{"compound": "YAuS2", "space_group": "P2/m", "method": "r2SCAN", "formation energy [eV per atom]": -1.4}
{"compound": "As1 Ir1 S1", "space_group": "No. 29", "method": "PBEsol", "formation energy [eV per atom]": -0.7}